Calculated properties

At the r2SCAN+rVV10//rev-vdW-DF2 level, the reaction Ru(dmpd)2* + O* → Ru(CH3C(CH)CHC(CH2)CH3)(dmpd)* + OH* on Ru(10-15) precovered with 5.9 O per nm² (1.69 nm² cell, dmpd: 2,4-dimethylpentadienyl) (remark: the same calculation in rev-vdW-DF2 missed its lab check on clean surfaces' barriers; the layer rearranges into a higher form than its reference, and a lower one may exist; the search may have missed a lower arrangement of the layer) shows an activation energy Ea (reference: reactants adsorbed separately) of 1.77 eV.
At the optB88-vdW//rev-vdW-DF2 level, the reaction Si3H8* + I* → SiH3SiH2SiH2* + HI* on Si-terminated tetragonal MoSi2(112) precovered with 5.6 I per nm² (A = 1.24 nm²) (remark: the same calculation in rev-vdW-DF2 missed its lab check on clean surfaces' barriers; the surface itself rearranges; the layer rearranges into a higher form than its reference, and a lower one may exist; the barrier may be far too high, as the path may not begin at the reactant's lowest pose; the search may have missed a lower arrangement of the layer) shows an activation energy Ea (reference: reactants adsorbed separately) of 1.48 eV and a reverse activation barrier from the separately adsorbed products of 0.92 eV.